Simulation summary

Ag substituting for Al at the (211) twin boundary in θ-CuAl2 (substituting for Al 0.7 Å from the boundary plane, one solute atom per 0.74 nm²) was studied in r²SCAN (remark: not checked against measurements), where its segregation energy from a substitutional site in bulk CuAl2 (negative if bound) equals -0.38 eV.
P substituting for Cu at the coincidence interface of Al-terminated θ-CuAl2(001) with N-terminated WC-type TaN(0001) (one solute atom per 1.08 nm², matched at 3:15 surface cells, rotated by 15°, TaN strained by 0.1% and -3.7%) was studied in PBEsol (remark: not checked against measurements; an idealized interface, with no sites tried inside the TaN), where its segregation energy from a substitutional site in bulk CuAl2 (negative if bound) (most stable site) equals -0.87 eV.